Computed values

When a near-interface O vacancy complexed with 2 H atoms at a-SiO2/β-Ga2O3(-201) (at a depth of 1.0 Å inside the β-Ga2O3, measured from interface 1) is calculated with TASK (remark: one site in one model; includes a wider rearrangement of the stack; its depth differs with its charge; the same calculation in HSE06 missed its lab check), the transition level above valence band of β-Ga2O3 (+2/0) is 2.56 eV.

We ran TASK on N on O's site with added H near the interface of amorphous Al2O3 on β-Ga2O3(-201) (at a depth of 3.3 Å inside the β-Ga2O3, measured from interface 1) (remark: one site in one model; the same calculation in HSE06 missed its lab check) and found that its transition level above valence band of β-Ga2O3 (+2/0) is 0.23 eV.